[hybrid DFT (HSE06)] Si occupying one In site near the interface between (001)-oriented bixbyite In2O3 and an amorphous Al2O3 overlayer, 3.7 Å from interface 1, on the bixbyite In2O3 side (remark: one site in one model; shallow levels aren't counted): q (stable for all E_F in the bixbyite In2O3 gap) = 1 e